orthorhombic Fe8Zr2Si3Ge [Amm2] | HSE | net magnetic moment μ 1.6 μ_B/atom
rhombohedral Al3WHf2 [R-3m], point defect Sn_{Al}, substituted fraction x = 1/12 | HSE | DOS within ~0.4 eV of EF 0.424 states/eV per atom
triclinic SbBO3 [P-1] | rVV10 | a-axis length 4.632 angstrom | lattice parameter b 4.877 angstrom | c lattice constant 6.517 angstrom | density 4.311 g/cm³ | average distance from each atom to its closest neighbor 1.517 angstrom | average layer spacing d_avg 6.164 angstrom
(10-11) rhombohedral Y2La3 surface [R-3m], slab thickness = 9.3 Å | r2SCAN+SOC | surface energy per unit area 1.0 J/m^2
tetragonal ZnTiMg [P4/nmm] | GGA-PBEsol | DOS within ~0.2 eV of EF 0.673 states/eV per atom | Voigt–Reuss–Hill shear modulus 44.31 GPa | modulus of elasticity (Hill average) 109.7 GPa | stiffness matrix element C11 102.0 GPa | stiffness matrix element C12 54.21 GPa | stiffness matrix element C13 51.50 GPa
(110) cubic VCsCl6 surface [F-43m], slab thickness = 14.2 Å | r²SCAN | E_vac − E_VBM 7.4 eV
Mo7Ag [P4/mmm], neutral Mo vacancy (site 2 of 3), 32-atom cell | r2SCAN+rVV10 | DOS within ~0.4 eV of EF 0.820 states/eV per atom
(010) orthorhombic GaRhYCa surface [Amm2], slab thickness = 8.1 Å | HSE | DOS within ~0.2 eV of EF 0.475 states/eV per atom
(100) monoclinic Zr2HfCa3N6 surface [C2/m], slab thickness = 21.1 Å | HSEsol | E_vac − E_VBM 3.9 eV
Y2PtSi3 [P6/mmm] | r²SCAN | a-axis length 8.100 angstrom | c lattice constant 4.115 angstrom
orthorhombic ordered Hf0.5Ti1.5Ga [Pmc2_1] | HSE | DOS within ~0.4 eV of EF 0.627 states/eV per atom
Ga5As4Sb [I-4], (100) surface, 4.5 Å film | sX-LDA | theoretical band gap 0.0 eV
trigonal LiCsTeCl6 [P312], point defect Cs_{i}^{×}, 27-atom simulation cell | DFT-LDA (remark: doubtful) | total spin moment per cell 0.005 μ_B | largest single-site spin moment (m_max) 0.000 μ_B
tetragonal AlFe7 [I4/mmm], point defect Zn_{Al}, substituted fraction x = 1/4 | GGA-PBEsol | energy of substitution 1.1 eV
tetragonal AgRuScY [P4mm], point defect B_{i}^{×}, 32-atom simulation cell | HSEsol | DOS within ~0.4 eV of EF 0.451 states/eV per atom
Mo2PtC [P-3m1], B substituting for C, 1 in 9 | r2SCAN+SOC | DOS within ~0.4 eV of EF 0.667 states/eV per atom
rhombohedral IrSr2Ge [R3m] | vdW-DF2 | DOS within ~0.4 eV of EF 0.763 states/eV per atom
LaAgOSe [P4/nmm] | r2SCAN+D4 | me* 0.30 m_e
hexagonal WNiP2 [P6_3/mmc] | r2SCAN+rVV10 | ΔHf -0.5 eV per atom
Ir3Ni5 [Cmmm], neutral Ir vacancy (next to 2 Ir and 10 Ni), 32-atom cell | r2SCAN+rVV10 | DOS within ~0.4 eV of EF 1.455 states/eV per atom
orthorhombic Sn7Ge2Si5 [Imm2], point defect Ga_{Sn} (site 6 of 7), substituted fraction x = 1/14 | r²SCAN | energy of substitution -0.3 eV
monoclinic SnSc6GeS4 [C2/m] | DFT-LDA (remark: doubtful: it includes the strain energy of another functional's geometry) | mixing enthalpy with respect to P-3m1 Sc3GeS2 and P-3m1 Sc3SnS2 36.11 meV/atom
NiMoO4 [Cmcm], (110) surface, 9.4 Å film | HSE | E_vac − E_VBM 6.3 eV
tetragonal Co2PrB2 [I4/mmm] | HISS | net magnetic moment μ 0.4 μ_B/atom; vs experimental value: saturation moment per atom = 0.334 μB
orthorhombic CuY3O [Cmcm], point defect V_{Cu}^{×}, 30-atom simulation cell | BEEF-vdW | DOS within ~0.4 eV of EF 0.836 states/eV per atom
(11-20) hexagonal GaZr4PN2 surface [P-6m2], slab thickness = 5.0 Å | GGA-PBEsol | surface energy per unit area 2.0 J/m^2
monoclinic Bi2Ba5O2 [C2/m] | r²SCAN (remark: doubtful) | direction-averaged hole mass mh (harmonic mean) 1.254 m_e
(101) tetragonal SnV8 surface [I4/mmm], slab thickness = 11.5 Å | DFT-LDA | DOS within ~0.2 eV of EF 1.167 states/eV per atom
tetragonal AgZr2Sc2 [I4/mmm], point defect V_{Zr}^{×}, 25-atom simulation cell | GGA-PBEsol | DOS within ~0.4 eV of EF 1.200 states/eV per atom
(10-11) rhombohedral Sn4ZnCo2 surface [R-3m], slab thickness = 7.2 Å | HSE | DOS within ~0.2 eV of EF 0.448 states/eV per atom
Hg2SnGeAs4 [Fmm2] | r²SCAN | DOS within ~0.4 eV of EF 0.160 states/eV per atom
HgZn2S3 [Cm], Sb substituting for S (next to 2 Hg and 2 Zn), 1 in 15 | r²SCAN | total spin moment per cell 0.999 μ_B | largest single-site spin moment (m_max) 0.209 μ_B